Relaxed structures from a DFT study of an O vacancy holding one H in amorphous Ga-Sn oxide (Ga:Sn = 1:1)

They can include metastable forms and reference structures, such as a clean host or a free molecule. Learned potentials proposed many of the starting structures, and made any amorphous part.

A periodic cell (Ga28HO97Sn28, charge -1), relaxed in r2SCAN:
154
Lattice="12.3868 0 0 0 12.3868 0 0 0 12.3868" pbc="T T T"
O 4.397 9.267 0.107
O 4.192 0.937 0.193
Ga 0.108 1.312 0.163
Ga 4.443 2.789 0.211
Ga 1.648 7.961 0.278
Ga 1.373 11.202 0.293
O 9.324 11.72 0.408
O 9.905 6.811 0.497
O 5.755 7.018 0.469
Ga 7.552 12.316 0.49
O 8.629 3.212 0.636
O 8.038 8.95 0.565
O 6.251 11.017 0.661
O 6.001 3.793 0.792
Sn 1.411 4.715 0.813
O 0.246 3.14 0.905
O 0.514 6.552 0.916
O 1.502 0.561 1.041
Sn 10.584 3.334 1.136
O 10.887 1.332 1.159
O 1.399 9.632 1.171
Sn 6.098 8.965 1.302
Ga 5.918 5.542 1.522
H 11.11 8.823 1.472
O 3.469 11.304 1.589
Ga 9.519 8.929 1.652
Ga 3.155 0.767 1.87
O 2.731 7.688 1.949
Sn 11.226 6.692 1.98
O 3.806 2.542 2.083
O 7.959 0.489 2.251
Ga 7.839 3.302 2.317
Ga 2.969 9.6 2.339
Sn 10.029 12.296 2.349
O 7.565 5.157 2.356
O 10.93 4.794 2.466
O 1.747 4.915 2.844
O 4.818 9.327 2.846
O 9.242 10.392 2.763
O 4.751 5.358 2.924
O 6.742 7.711 2.866
O 9.528 2.689 2.964
O 9.562 7.471 2.957
O 11.96 11.8 3.076
O 6.454 2.481 3.248
Sn 4.667 3.522 3.648
Sn 2.01 6.818 3.572
O 0 7.216 3.581
O 2.43 0.612 3.652
O 0.088 2.49 3.745
Sn 8.078 6.406 3.838
Ga 0.567 0.764 3.926
O 1.809 9.625 3.858
Sn 7.033 0.605 4.018
Ga 5.295 7.913 4.11
O 9.584 0.03 4.327
Ga 10.448 3.551 4.322
Ga 0.231 10.454 4.496
O 3.491 7.701 4.603
O 11.064 9.448 4.614
O 5.192 0.155 4.685
Sn 1.241 3.86 4.689
O 8.769 4.593 4.709
Sn 9.248 10.378 4.836
O 3.154 3.316 4.867
O 7.332 11.178 4.907
Ga 3.349 0.1 5.13
Sn 10.798 7.43 5.11
O 6.647 6.581 5.198
O 11.692 4.514 5.3
O 5.792 3.771 5.433
O 1.611 5.789 5.418
O 8.703 8.5 5.385
O 7.838 1.635 5.492
O 5.801 8.999 5.524
O 0.658 12.111 5.498
Ga 7.61 3.484 5.627
Ga 2.615 9.156 5.582
O 3.666 10.694 5.58
Ga 5.592 10.813 5.669
O 10.501 2.321 5.877
Ga 9.518 0.784 6.088
O 0.864 9.731 6.198
O 1.006 2.868 6.519
O 10.076 11.278 6.53
Sn 7.138 7.966 6.645
O 4.48 6.217 6.71
O 3.202 0.767 6.84
Ga 4.943 4.536 6.876
Ga 11.62 3.424 6.954
O 11.621 7.369 7.077
O 2.392 8.021 7.102
O 8.25 3.391 7.332
Sn 0.989 6.411 7.257
O 5.637 11.121 7.539
Sn 1.019 11.237 7.457
O 8.306 6.561 7.603
O 7.798 9.636 7.704
O 8.721 0.456 7.819
O 3.748 3.526 7.846
Sn 2.196 2.213 7.984
O 12.239 4.896 8.053
O 5.736 8.179 8.135
Sn 3.914 7.275 8.24
O 0.703 0.656 8.309
O 5.883 1.418 8.343
Ga 7.666 1.822 8.304
O 6.043 4.339 8.407
O 2.789 10.945 8.399
Sn 9.293 10.888 8.379
Sn 10.064 7.231 8.486
Sn 4.325 12.303 8.46
O 11.154 2.66 8.635
O 10.405 9.223 8.637
Sn 7.937 4.747 8.838
O 2.203 6.205 8.806
Ga 4.932 2.809 9.137
Sn 6.287 9.902 9.133
O 0.456 10.187 9.124
O 9.869 5.225 9.185
Ga 11.631 1.028 9.387
O 3.469 1.435 9.411
O 1.689 3.466 9.515
O 3.654 8.688 9.739
O 10.489 12.022 9.707
O 8.098 2.825 9.774
O 4.516 6.066 9.934
Ga 2.17 9.871 9.941
Sn 12.084 3.937 9.992
O 11.367 7.088 10.042
O 8.074 10.611 10.065
O 5.142 11.323 10.122
O 8.756 7.484 10.173
Ga 11.755 8.926 10.165
Sn 2.701 5.138 10.436
O 6.382 8.709 10.762
O 12.141 1.977 10.873
O 5.24 3.193 10.878
O 7.775 5.089 10.937
O 1.024 8.774 11.077
Ga 8.388 9.02 11.096
O 0.831 5.096 11.222
Sn 9.686 5.964 11.155
Sn 4.651 7.646 11.256
O 10.354 9.525 11.348
O 2.593 11.139 11.271
Sn 7.22 3.165 11.546
Ga 10.505 11.334 11.453
O 10.705 4.255 11.593
O 6.974 1.215 11.824
O 2.873 6.766 11.827
O 12.167 11.838 11.971
Sn 4.454 11.359 12.088
O 3.06 4.061 12.233

A periodic cell (Ga28HO97Sn28, charge -1), relaxed in HSE06:
154
Lattice="12.3868 0 0 0 12.3868 0 0 0 12.3868" pbc="T T T"
O 4.417 9.272 0.083
O 4.194 0.931 0.185
Ga 0.1 1.31 0.18
Ga 4.445 2.79 0.209
Ga 1.634 7.96 0.275
Ga 1.376 11.207 0.286
O 9.331 11.731 0.424
O 9.921 6.785 0.476
O 5.738 7.022 0.461
Ga 7.553 12.315 0.514
O 8.635 3.24 0.644
O 8.022 8.953 0.563
O 6.247 11.018 0.657
O 6.004 3.802 0.779
Sn 1.404 4.712 0.819
O 0.236 3.147 0.899
O 0.512 6.541 0.911
O 1.508 0.562 1.034
Sn 10.583 3.344 1.135
O 10.883 1.344 1.181
O 1.401 9.635 1.158
Sn 6.084 8.96 1.289
Ga 5.914 5.545 1.512
H 11.086 8.797 1.458
O 3.467 11.299 1.574
Ga 9.492 8.922 1.666
Ga 3.159 0.759 1.865
Sn 11.219 6.694 1.968
O 2.703 7.691 1.954
O 3.835 2.523 2.083
O 7.965 0.471 2.276
Ga 7.845 3.321 2.325
Ga 2.951 9.6 2.337
O 10.94 4.802 2.443
O 7.55 5.167 2.368
Sn 10.039 12.292 2.362
O 1.74 4.922 2.842
O 4.804 9.32 2.819
O 9.268 10.391 2.773
O 4.751 5.338 2.907
O 9.538 7.454 2.937
O 6.722 7.712 2.855
O 9.531 2.72 2.97
O 11.961 11.809 3.087
O 6.462 2.487 3.252
Sn 4.672 3.522 3.64
Sn 1.99 6.816 3.567
O 12.382 7.225 3.558
O 2.448 0.593 3.654
O 0.128 2.481 3.761
Sn 8.062 6.418 3.833
Ga 0.588 0.756 3.935
O 1.805 9.633 3.862
Sn 7.034 0.612 4.025
Ga 5.284 7.935 4.099
O 9.604 0.027 4.333
Ga 10.426 3.561 4.349
Ga 0.23 10.456 4.511
O 3.478 7.698 4.586
O 11.065 9.454 4.642
O 5.204 0.15 4.689
Sn 1.245 3.86 4.694
O 8.754 4.607 4.713
O 3.154 3.328 4.841
Sn 9.251 10.385 4.841
O 7.344 11.196 4.911
Ga 3.362 0.089 5.135
Sn 10.794 7.428 5.112
O 6.656 6.604 5.197
O 11.698 4.491 5.305
O 5.79 3.78 5.427
O 1.585 5.791 5.414
O 8.687 8.524 5.377
O 7.847 1.642 5.48
O 5.812 9.012 5.505
O 0.663 12.106 5.507
Ga 7.603 3.488 5.628
Ga 2.615 9.153 5.579
O 3.675 10.686 5.58
Ga 5.604 10.82 5.677
O 10.493 2.326 5.894
Ga 9.514 0.783 6.092
O 0.884 9.744 6.209
O 1.028 2.876 6.531
O 10.048 11.279 6.537
Sn 7.138 7.984 6.637
O 4.471 6.205 6.725
O 3.205 0.756 6.844
Ga 4.948 4.531 6.882
Ga 11.639 3.414 6.962
O 11.615 7.344 7.089
O 2.385 7.996 7.088
O 8.225 3.392 7.337
Sn 0.98 6.399 7.261
O 5.633 11.125 7.544
Sn 1.041 11.24 7.463
O 8.292 6.593 7.614
O 7.788 9.644 7.706
O 8.721 0.459 7.825
O 3.769 3.496 7.836
Sn 2.211 2.21 7.987
O 12.254 4.88 8.068
O 5.71 8.204 8.103
Sn 3.904 7.273 8.234
O 0.713 0.651 8.305
Ga 7.665 1.82 8.312
O 5.886 1.41 8.358
O 6.044 4.346 8.416
Sn 9.285 10.887 8.383
O 2.794 10.951 8.408
Sn 10.05 7.237 8.486
Sn 4.327 12.3 8.466
O 11.185 2.651 8.648
O 10.391 9.223 8.634
Sn 7.932 4.745 8.843
O 2.201 6.197 8.799
Ga 4.939 2.802 9.142
Sn 6.283 9.899 9.125
O 0.46 10.186 9.114
O 9.849 5.24 9.162
Ga 11.648 1.013 9.395
O 3.473 1.427 9.403
O 1.719 3.471 9.517
O 3.637 8.673 9.731
O 10.488 12.021 9.711
O 8.082 2.828 9.777
O 4.497 6.074 9.936
Ga 2.164 9.866 9.943
Sn 12.119 3.909 9.999
O 11.352 7.094 10.032
O 8.068 10.597 10.055
O 5.14 11.311 10.12
O 8.765 7.477 10.184
Ga 11.745 8.928 10.158
Sn 2.693 5.162 10.446
O 6.377 8.69 10.73
O 12.172 1.962 10.876
O 5.251 3.179 10.883
O 7.796 5.078 10.93
Sn 9.704 5.953 11.136
O 1.01 8.778 11.075
Ga 8.386 9.012 11.092
O 0.836 5.082 11.226
Sn 4.647 7.653 11.243
O 10.348 9.535 11.337
O 2.599 11.128 11.272
Ga 10.5 11.337 11.462
Sn 7.227 3.17 11.552
O 10.716 4.241 11.566
O 2.87 6.787 11.817
O 7.003 1.233 11.86
O 12.158 11.841 11.989
Sn 4.455 11.358 12.086
O 3.058 4.08 12.243

A periodic cell (Ga28O98Sn28), relaxed in r2SCAN:
154
Lattice="12.3868 0 0 0 12.3868 0 0 0 12.3868" pbc="T T T"
O 4.536 9.252 0.109
Ga 0.186 1.38 0.163
O 4.405 0.92 0.337
Ga 4.412 2.808 0.261
Ga 1.475 11.277 0.279
Ga 1.608 7.976 0.356
O 5.815 6.99 0.491
O 8.115 8.963 0.534
O 9.436 11.563 0.464
Ga 7.637 12.27 0.543
O 8.648 3.274 0.651
O 9.715 6.712 0.747
O 6.008 3.742 0.833
O 6.339 10.994 0.752
O 1.654 0.653 0.931
Sn 1.409 4.772 0.852
O 10.859 1.371 1.021
O 0.297 3.16 0.961
O 0.466 6.578 0.982
Sn 10.637 3.377 1.169
Ga 9.71 9.625 1.188
Sn 6.206 8.912 1.339
O 1.273 9.785 1.32
Ga 5.927 5.496 1.531
O 3.485 11.259 1.576
O 11.237 8.846 1.828
Ga 3.229 0.768 1.916
O 2.65 7.76 2.013
O 3.777 2.602 2.111
Sn 11.181 6.775 2.078
O 7.985 0.603 2.268
Ga 7.854 3.204 2.331
Sn 10.071 0.163 2.428
O 7.576 5.075 2.355
Ga 3.066 9.611 2.432
O 11.015 4.796 2.507
O 9.269 10.594 2.748
O 12.049 11.858 2.849
O 1.763 4.956 2.897
O 6.823 7.67 2.936
O 4.906 9.301 2.854
Ga 0.083 9.949 2.94
O 9.602 2.619 2.959
O 4.8 5.387 2.976
O 6.429 2.475 3.281
O 2.513 0.58 3.624
O 9.843 7.046 3.631
Sn 4.652 3.54 3.691
Sn 2.066 6.795 3.713
O 0.06 7.321 3.72
O 1.757 9.686 3.811
O 0.13 2.372 3.859
Sn 8.052 6.251 3.854
Ga 0.662 0.619 4.018
Sn 6.953 0.609 4.046
Ga 5.328 7.955 4.167
Ga 10.497 3.504 4.344
O 9.83 0.136 4.401
O 11.229 9.754 4.416
O 3.5 7.828 4.641
O 5.157 0.068 4.694
O 8.778 4.505 4.72
Sn 1.23 3.867 4.76
Sn 9.361 10.538 4.813
O 3.161 3.385 4.93
O 7.436 11.241 4.936
Sn 10.991 7.928 5.053
Ga 3.161 0.046 5.272
O 11.698 4.513 5.297
O 6.807 6.6 5.324
O 7.862 1.622 5.484
O 5.814 3.789 5.467
O 1.581 5.832 5.532
O 6.013 9.061 5.47
O 9.064 8.635 5.589
Ga 2.384 9.265 5.618
O 3.641 10.641 5.619
Ga 7.619 3.45 5.689
Ga 5.569 10.828 5.69
O 1.205 12.345 5.686
O 10.496 2.367 5.945
Ga 9.528 0.835 6.159
O 0.705 9.709 6.337
O 1.027 2.935 6.605
O 10.129 11.336 6.582
O 4.531 6.241 6.671
Sn 7.274 8.026 6.678
O 11.334 7.107 6.769
O 3.434 0.911 6.9
Ga 4.951 4.555 6.913
Ga 11.635 3.467 6.987
O 2.337 8.044 7.146
O 8.294 3.401 7.386
Sn 0.856 6.567 7.441
Sn 1.013 11.269 7.457
O 5.664 11.145 7.556
O 7.83 9.662 7.747
O 8.375 6.619 7.757
O 8.722 0.475 7.867
O 3.77 3.586 7.934
Sn 2.235 2.23 8.028
O 12.168 4.946 8.091
O 5.747 8.209 8.065
Sn 3.921 7.276 8.203
O 0.741 0.693 8.36
Ga 7.719 1.849 8.413
O 6.087 4.37 8.44
Sn 9.316 10.92 8.403
O 2.826 11.008 8.404
O 5.948 1.449 8.454
Sn 4.377 12.354 8.501
Sn 10.173 7.221 8.557
O 11.128 2.702 8.664
O 10.415 9.252 8.724
O 2.283 6.13 8.752
Sn 7.982 4.774 8.868
Sn 6.275 9.895 9.123
Ga 4.951 2.84 9.182
O 0.521 10.345 9.238
O 12.052 7.322 9.277
Ga 11.673 1.09 9.405
O 9.918 5.294 9.421
O 3.502 1.467 9.486
O 1.666 3.49 9.551
O 3.702 8.691 9.739
O 10.513 12.076 9.712
O 8.182 2.897 9.846
Ga 2.265 9.934 9.943
Sn 12.055 3.991 10.012
O 4.52 6.07 9.964
Ga 11.904 9.016 10.099
O 8.106 10.598 10.092
O 5.204 11.317 10.159
Sn 2.678 5.157 10.444
O 9.157 7.497 10.388
O 6.474 8.59 10.677
O 12.122 2.054 10.901
O 5.268 3.134 10.939
O 7.611 5.111 10.98
Ga 8.362 9 11.057
O 0.801 5.164 11.242
O 1.086 8.88 11.192
Sn 4.665 7.623 11.275
O 2.713 11.134 11.31
Sn 9.421 5.811 11.449
Ga 10.632 11.394 11.416
O 10.48 9.558 11.474
Sn 7.212 3.088 11.59
O 10.718 4.299 11.694
O 7.21 1.115 11.753
O 2.864 6.792 11.883
O 12.269 11.918 11.947
Sn 4.561 11.35 12.139
O 3.049 4.087 12.247

A periodic cell (Ga28HO97Sn28, charge +1), relaxed in r2SCAN:
154
Lattice="12.3868 0 0 0 12.3868 0 0 0 12.3868" pbc="T T T"
O 4.16 0.928 0.145
Ga 0.008 1.258 0.12
O 4.385 9.255 0.055
Ga 4.384 2.899 0.155
O 9.271 11.701 0.314
O 10.146 7.191 0.398
O 7.965 8.969 0.435
Ga 1.247 11.042 0.421
O 5.646 7.038 0.507
Ga 1.399 7.907 0.546
Ga 7.507 12.304 0.504
O 8.573 3.383 0.729
O 6.143 11.062 0.66
O 0.144 3.099 0.839
Sn 1.26 4.705 0.786
O 5.931 3.908 0.881
O 1.376 0.529 1.051
O 10.815 1.292 1.201
Sn 10.529 3.301 1.215
Sn 6.097 9.006 1.21
O 0.352 6.476 1.289
Ga 9.422 8.513 1.444
O 3.113 11.107 1.373
O 0.658 9.543 1.486
Ga 5.847 5.634 1.632
Ga 3.09 0.844 1.664
O 2.793 7.845 1.892
O 3.726 2.656 1.957
O 8.009 0.254 2.307
Sn 10.087 12.114 2.262
Ga 7.753 3.371 2.377
Ga 3.184 9.611 2.459
O 10.957 4.664 2.624
O 7.367 5.19 2.647
O 9.631 10.081 2.57
O 1.768 4.782 2.811
O 6.841 7.801 2.818
O 4.996 9.512 2.845
O 9.669 7.366 2.878
O 9.398 2.716 3.033
O 4.491 5.419 2.979
O 12.058 11.617 2.961
O 6.37 2.358 3.147
Sn 11.549 6.518 3.111
O 2.741 0.406 3.373
Ga 0.231 9.745 3.365
Sn 4.702 3.484 3.534
Sn 2.508 6.57 3.496
O 0.341 2.229 3.582
Ga 0.854 0.484 3.665
O 0.732 7.614 3.751
O 2.012 9.956 3.856
Sn 6.988 0.51 3.999
Sn 8.169 6.576 3.967
Ga 5.48 8.103 4.13
Ga 10.387 3.668 4.301
O 9.788 12.195 4.324
O 3.659 7.844 4.491
Sn 1.316 3.595 4.61
H 10.935 6.391 4.717
O 11.29 9.405 4.716
Sn 9.345 10.159 4.685
O 3.28 2.804 4.765
O 8.835 4.752 4.844
O 5.185 0.176 4.85
O 7.442 11.147 4.911
Ga 3.369 0.868 5.049
O 11.867 4.367 5.193
O 6.571 6.668 5.184
O 7.88 1.704 5.308
O 1.921 5.482 5.301
O 8.655 8.32 5.271
O 1.467 0.414 5.444
O 5.802 3.836 5.369
Ga 2.597 9.178 5.476
Ga 7.631 3.548 5.618
O 5.848 9.143 5.582
O 10.527 2.343 5.782
Ga 5.453 10.905 5.828
Ga 9.491 0.855 5.857
O 3.544 10.69 5.979
O 0.958 10.183 6.251
O 1.144 2.976 6.591
O 10.224 10.889 6.569
O 4.372 6.242 6.666
Sn 7.121 7.951 6.679
O 2.206 7.945 6.846
Ga 11.69 3.364 6.887
Ga 4.985 4.614 6.861
Sn 11.698 9.404 6.881
O 3.408 0.861 7.011
Sn 0.985 6.21 6.972
O 11.678 7.377 6.98
Sn 1.908 11.709 7.04
O 8.25 3.362 7.327
O 8.76 0.398 7.581
O 8.349 6.467 7.581
O 7.731 9.588 7.705
O 5.702 11.235 7.666
O 3.793 3.603 7.864
O 12.067 4.95 7.895
Sn 2.239 2.317 8.13
O 5.615 8.167 8.085
Sn 3.749 7.3 8.175
O 0.884 0.67 8.291
Ga 7.793 1.793 8.305
O 10.298 9.07 8.349
Sn 9.192 10.867 8.336
O 6.078 4.457 8.399
Sn 10.158 7.014 8.427
O 5.984 1.514 8.457
O 11.184 2.591 8.546
Sn 4.487 0.072 8.695
O 2.042 6.232 8.683
O 2.884 11.114 8.651
Sn 7.982 4.727 8.874
O 0.382 9.654 8.97
Sn 6.191 9.846 9.126
Ga 5.015 2.974 9.166
Ga 11.731 0.953 9.278
O 9.935 5.111 9.281
O 1.526 3.572 9.517
O 3.558 1.615 9.557
O 10.513 11.96 9.569
O 3.5 8.666 9.704
O 8.135 2.814 9.804
O 4.319 6.083 9.917
Ga 2.042 9.884 9.903
Sn 11.877 3.919 10.002
O 8.024 10.595 10.01
O 11.37 7.015 10.05
O 8.78 7.435 10.069
O 5.199 11.329 10.23
Sn 2.472 5.245 10.414
Ga 11.821 8.766 10.364
O 6.312 8.619 10.705
O 12.012 1.93 10.827
O 5.308 3.297 10.926
O 7.796 5.125 10.954
Ga 8.336 8.963 10.975
O 0.614 5.158 11.232
O 10.291 9.515 11.178
Sn 9.702 6.058 11.266
Sn 4.483 7.611 11.269
O 2.419 11.086 11.296
O 0.973 8.89 11.385
Ga 10.451 11.32 11.355
Sn 7.245 3.227 11.602
O 10.589 4.282 11.694
O 2.664 6.773 11.878
O 6.965 1.314 11.967
O 12.089 11.779 11.973
O 2.91 4.066 12.133
Sn 4.314 11.31 12.059

A periodic cell (Ga28HO97Sn28, charge +1), relaxed in HSE06:
154
Lattice="12.3868 0 0 0 12.3868 0 0 0 12.3868" pbc="T T T"
O 4.402 9.258 0.045
O 4.163 0.915 0.142
Ga 0.003 1.256 0.131
Ga 4.397 2.893 0.158
O 9.278 11.714 0.323
O 10.087 7.169 0.39
O 7.951 8.982 0.436
Ga 1.25 11.045 0.419
O 5.639 7.045 0.506
Ga 7.507 12.302 0.518
Ga 1.402 7.897 0.55
O 8.587 3.414 0.716
O 6.141 11.062 0.658
O 0.134 3.108 0.835
Sn 1.263 4.698 0.794
O 5.953 3.91 0.868
O 1.387 0.529 1.035
O 10.816 1.301 1.22
Sn 10.526 3.307 1.21
Sn 6.087 9.006 1.209
O 0.354 6.462 1.283
Ga 9.395 8.498 1.448
O 3.122 11.104 1.372
O 0.685 9.557 1.498
Ga 5.841 5.631 1.62
Ga 3.095 0.835 1.661
O 2.782 7.838 1.902
O 3.76 2.636 1.956
O 8.009 0.244 2.321
Sn 10.086 12.113 2.265
Ga 7.747 3.396 2.358
Ga 3.165 9.609 2.459
O 10.972 4.659 2.612
O 7.365 5.21 2.637
O 9.638 10.081 2.572
O 1.778 4.792 2.818
O 6.844 7.823 2.815
O 4.976 9.493 2.829
O 9.668 7.355 2.879
O 9.391 2.749 3.022
O 4.5 5.397 2.966
O 12.058 11.629 2.963
Sn 11.541 6.507 3.103
O 6.381 2.377 3.158
O 2.739 0.411 3.371
Ga 0.229 9.759 3.365
Sn 4.706 3.484 3.533
Sn 2.483 6.58 3.503
O 0.372 2.238 3.595
Ga 0.857 0.492 3.672
O 0.711 7.61 3.722
O 2.007 9.934 3.871
Sn 6.987 0.515 4.002
Sn 8.153 6.589 3.958
Ga 5.473 8.111 4.124
Ga 10.377 3.682 4.305
O 9.808 12.198 4.322
O 3.653 7.83 4.494
Sn 1.318 3.608 4.625
H 10.946 6.366 4.708
O 11.289 9.419 4.719
Sn 9.341 10.172 4.678
O 5.186 0.168 4.841
O 3.282 2.807 4.75
O 8.819 4.767 4.834
O 7.465 11.165 4.9
Ga 3.362 0.872 5.049
O 11.865 4.351 5.199
O 6.569 6.7 5.176
O 7.878 1.706 5.299
O 1.884 5.498 5.311
O 8.646 8.339 5.254
O 1.476 0.391 5.443
O 5.801 3.849 5.368
Ga 2.592 9.167 5.492
Ga 7.625 3.551 5.606
O 5.856 9.167 5.559
Ga 9.486 0.862 5.848
O 10.513 2.354 5.791
Ga 5.43 10.911 5.835
O 3.53 10.681 5.992
O 0.952 10.17 6.295
O 1.155 2.959 6.59
O 10.213 10.876 6.566
O 4.368 6.227 6.695
Sn 7.118 7.978 6.665
Ga 11.703 3.358 6.891
Ga 4.99 4.604 6.872
O 2.21 7.929 6.855
Sn 11.677 9.393 6.861
O 3.404 0.85 7.011
Sn 0.983 6.216 7.002
O 11.669 7.372 7.005
Sn 1.906 11.707 7.045
O 8.225 3.362 7.319
O 8.765 0.399 7.577
O 8.322 6.504 7.583
O 7.727 9.602 7.701
O 5.686 11.231 7.67
O 3.811 3.57 7.858
O 12.108 4.925 7.912
Sn 2.248 2.314 8.132
O 5.599 8.198 8.058
Sn 3.754 7.296 8.185
O 0.89 0.675 8.286
Ga 7.786 1.79 8.297
O 10.293 9.081 8.337
Sn 9.193 10.872 8.331
O 6.082 4.446 8.408
Sn 10.12 7.043 8.437
O 5.985 1.492 8.469
O 11.211 2.595 8.561
Sn 4.476 0.059 8.698
O 2.059 6.223 8.693
O 2.871 11.121 8.656
Sn 7.981 4.723 8.863
O 0.378 9.641 8.996
Sn 6.195 9.848 9.118
Ga 5.023 2.953 9.169
O 9.916 5.136 9.236
Ga 11.742 0.949 9.284
O 3.56 1.601 9.546
O 1.562 3.571 9.527
O 10.511 11.964 9.57
O 3.49 8.652 9.704
O 8.123 2.814 9.791
O 4.321 6.091 9.928
Ga 2.036 9.873 9.905
Sn 11.919 3.906 10.005
O 8.027 10.586 9.995
O 11.342 7.017 10.05
O 8.775 7.439 10.077
O 5.189 11.316 10.225
Sn 2.485 5.257 10.431
Ga 11.821 8.757 10.378
O 6.307 8.615 10.681
O 12.042 1.924 10.829
O 5.317 3.276 10.929
O 7.815 5.112 10.935
Ga 8.331 8.963 10.978
O 0.634 5.145 11.235
Sn 9.707 6.047 11.241
O 10.287 9.518 11.176
Sn 4.488 7.62 11.265
O 2.426 11.06 11.305
O 0.963 8.873 11.404
Ga 10.45 11.318 11.358
Sn 7.256 3.229 11.593
O 10.605 4.28 11.656
O 2.68 6.782 11.875
O 6.999 1.332 11.998
O 12.082 11.779 11.987
Sn 4.316 11.304 12.06
O 2.917 4.081 12.153
